DFT (r2SCAN) gives a H interstitial defect in Sc3Ge4 (Cmcm) an E_bind (single H interstitial) of -0.15 eV, a ΔV on adding one H atom of 0.6 Å^3 and a M_tot(host cell + one H atom) − M_tot(host cell) of 0.00 μB. DFT (r2SCAN) predicts that BaTiTeO6 (P-31c) has a mass per unit volume of 4.99 g/cm^3, an energy relative to the most stable decomposition products of -47 meV per atom and an E_coh per atom of 5.34 eV/atom. DFT (r2SCAN) predicts that the (20-1) surface plane of NaSr2Pd (C2/m) has a work function of 2.56 eV. r2SCAN+rVV10 predicts that Co2Ta4Se13 (C2/m) has a formation energy from the elements of -0.68 eV/atom.